With TASK, we obtain for H_i near the SiO2/4H-SiC interface, polar (0001) and (000-1) faces (0.6 Å into the amorphous SiO2 from interface 1, the Si face, (0001), of 4H-SiC against SiO2, bonded to 1 Si at charge +1, bonded to 1 Si at charge -1) (remark: one site in one model; the same calculation in HSE06 missed its lab check) a thermodynamic transition level ε(+1/0) relative to the 4H-SiC valence band maximum of 0.89 eV and a thermodynamic transition level ε(0/-1) relative to the 4H-SiC valence band maximum of 2.01 eV.